Compound	Symmetry	System	Functional	Remark	Result	lab value
AlMgYZn2	I-4m2, #119	-	OFR2	-	formation energy -0.34 eV per atom	-
Pb3S4Sn	P4/mmm, #123	-	hybrid DFT (HSE06)	-	calculated band gap 0.36 eV	-
As2Mo	Cmc21, #36	-	DFT (LDA)	doubtful: it includes the strain energy of another functional's geometry	formation energy -0.27 eV per atom	-
AlGeW4	I422, #97	-	DFT (r2SCAN)	-	density of states within about 0.2 eV of the Fermi level 0.578 states/eV per atom	-
Ru2VZn	Fm-3m, #225	at 10 GPa	HISS	-	lowest optical phonon at the zone centre (negative if imaginary) 196.5 cm⁻¹	-
BiLiSr	P-6m2, #187	-	hybrid DFT (HSE06)	-	mean electron effective mass 0.52 electron masses	-
Hf3Te2	I4/mmm, #139	-	rev-vdW-DF2	-	volume 25.1 Å³ per atom	-
Ag5Ge	C2/m, #12	-	DFT (r2SCAN)	-	formation energy 0.09 eV per atom	-
AgCd2GaSe4	I-42m, #121	-	hybrid DFT (HSE06)	-	calculated band gap 1.43 eV	AgCd2GaSe4 (phase not stated): band gap = 1.7 eV (293 K, approximate value)
NiO2Sb	C2221, #20	+1% uniaxial strain along [100]	MACE-MPA-0 (machine-learned potential)	doubtful: it relaxed to a cell whose proportions differ from the given one's by over 8%; without LO-TO splitting	highest zone-center phonon frequency 518 cm⁻¹	-
InAl5N4As2	R3	+2.4% biaxial strain in the (0001) plane, other dimensions held	PET-OMAD-S (machine-learned potential)	-	energy relative to the unstrained cell 14.98 meV/atom; mean in-plane stress, positive in tension 5.973 GPa	-
Al2B3As3Sb2	Imm2	at 16 GPa	DFT (r2SCAN)	doubtful: the k-mesh, or the interpolation on it, may be too coarse	change in volume -13.40 %	-
FeC2N2S2	C2/m	+1.5% uniaxial strain along [100], other dimensions held	r²SCAN+rVV10	not the ground state	lowest optical phonon at the zone centre (negative if imaginary) 125.7 cm⁻¹	-
ordered Ga0.75Al0.25P0.25As0.75	Amm2, #38	+1.5% biaxial strain in the (001) plane, other dimensions held	GFN1-xTB (tight binding)	without LO-TO splitting	highest zone-center phonon frequency 310 cm⁻¹	-
AlAuC2Nb4	P-6m2, #187	-	hybrid DFT (HSE06)	doubtful: it includes the strain energy of another functional's geometry	formation energy -0.60 eV per atom	-
Ir10MoTa	C2/m, #12	-	DFT (r2SCAN)	-	volume 14.5 Å³ per atom	-